Computed values

Q: What does r2SCAN give for WMoCo in Fddd?
A: The wavelength of the dip in R(λ) is 410 nm and the dip reflectivity R_dip is 55 %.